DFT results

hexagonal Nb3Os2CuSn3(11-21) surface in #189
functional: DFT (r2SCAN)
surface energy: 1.15 J/m2

rhombohedral ZnSc2Ga2O7(10-14) surface in #160
functional: DFT (r2SCAN)
surface energy: 1.38 J/m2

NiSn2 in Fm-3m, (111) surface, no spin
functional: r²SCAN+rVV10
surface energy: 0.85 J/m2

cubic antiperovskite Ca3GeO(211) surface
functional: DFT (r2SCAN)
surface energy: 1.02 J/m2

cubic WAl12(211) surface in #204
functional: DFT (r2SCAN)
surface energy: 1.29 J/m2

ottemannite Sn2S3 in Pnma, (102) surface
functional: r²SCAN+rVV10
surface energy: 0.31 J/m2

tetragonal CsRu2As2(001) surface in #139, different surface termination
functional: r²SCAN+rVV10
surface energy: 0.74 J/m2

tetragonal KCu4Se3(001) surface in #123, different surface termination
functional: DFT (PBE)
surface energy: 0.48 J/m2

OsAl in Pm-3m, (100) surface
functional: DFT (r2SCAN)
surface energy: 2.92 J/m2

BaIr2Al4 in I4/mcm, (110) surface
functional: DFT (r2SCAN)
surface energy: 0.92 J/m2

cubic La3Ac(210) surface in #221
functional: DFT (PBE)
surface energy: 0.80 J/m2

potarite (PdHg) in #123, (110) facet
functional: DFT (PBE)
surface energy: 0.73 J/m2

tetragonal CaRh2Ge2(103) surface in #139
functional: DFT (r2SCAN)
surface energy: 1.22 J/m2

CaAlGeH in R-3m, (10-17) surface
functional: r²SCAN+rVV10
surface energy: 0.77 J/m2

rock-salt AgO(311) surface
functional: DFT (r2SCAN)
remark: perhaps lowered by a distortion
surface energy: 0.43 J/m2

cubic Pt3O4(100) surface in #223, different surface termination
functional: r²SCAN+rVV10
surface energy: 2.45 J/m2